DFT results

1. CaZnO2 in Pnma, CB electrons: HSE06 + spin-orbit coupling S (900 K, doping 1e+18 cm⁻³) -508 μV/K, S (900 K, doping 1e+19 cm⁻³) -312 μV/K, S (900 K, doping 1e+20 cm⁻³) -136 μV/K
2. Sc2GeTe4 in C2/m, electrons: HSE06 + spin-orbit coupling S (900 K, doping 1e+18 cm⁻³) -243 μV/K, S (900 K, doping 1e+19 cm⁻³) -431 μV/K, S (900 K, doping 1e+20 cm⁻³) -263 μV/K, S (900 K, doping 1e+21 cm⁻³) -94 μV/K
3. diopside (CaMgSi2O6), CB electrons: r2SCAN + spin-orbit coupling S (900 K, doping 1e+18 cm⁻³) -536 μV/K, S (900 K, doping 1e+19 cm⁻³) -340 μV/K, S (900 K, doping 1e+20 cm⁻³) -157 μV/K
4. Pb2O3 in R-3, p-type carriers: HSE06 + spin-orbit coupling S (900 K, doping 1e+18 cm⁻³) 761 μV/K, S (900 K, doping 1e+19 cm⁻³) 563 μV/K, S (900 K, doping 1e+20 cm⁻³) 364 μV/K, S (900 K, doping 1e+21 cm⁻³) 166 μV/K
5. CdAsP in I2_12_12_1, p-type carriers: r2SCAN + spin-orbit coupling (remark: The undoped crystal's own electrons and holes change the coefficient by 10 μV/K or more up to 10¹⁸ per cm³ at 900 K, and the second set's often at heavier doping and lower temperature too. Those values hang on the gap, and on giving electrons and holes the same relaxation time. r2SCAN usually makes a gap too narrow. HSE06 gives these bands a gap of 1.16 eV) S (900 K, doping 1e+18 cm⁻³) 358 μV/K, S (900 K, doping 1e+19 cm⁻³) 461 μV/K, S (900 K, doping 1e+20 cm⁻³) 271 μV/K, S (900 K, doping 1e+21 cm⁻³) 102 μV/K
6. Y2TiMoO8 in I-4, p-type carriers: r2SCAN + spin-orbit coupling S (900 K, doping 1e+18 cm⁻³) 862 μV/K, S (900 K, doping 1e+19 cm⁻³) 664 μV/K, S (900 K, doping 1e+20 cm⁻³) 465 μV/K, S (900 K, doping 1e+21 cm⁻³) 266 μV/K
7. 1T-PtS2, CB electrons: HSE06 + spin-orbit coupling S (900 K, doping 1e+18 cm⁻³) -756 μV/K, S (900 K, doping 1e+19 cm⁻³) -568 μV/K, S (900 K, doping 1e+20 cm⁻³) -373 μV/K, S (900 K, doping 1e+21 cm⁻³) -194 μV/K
8. La3Au3Sb4 in I-43d, holes: HSE06 + spin-orbit coupling S (900 K, doping 1e+18 cm⁻³) -125 μV/K, S (900 K, doping 1e+19 cm⁻³) 451 μV/K, S (900 K, doping 1e+20 cm⁻³) 319 μV/K, S (900 K, doping 1e+21 cm⁻³) 134 μV/K